DFT results

## Pd₂Fe₄Nb₅Ti [I4/mmm, No. 139]
r2SCAN results
remark: doubtful: the cells may be in different spin or electronic states, so their differences needn't come from the stated change
energy of mixing ΔE_mix (reference states: Ti₃Fe₂Pd and Nb₃Fe₂Pd, both in space group P4/mmm): 27.32 meV/atom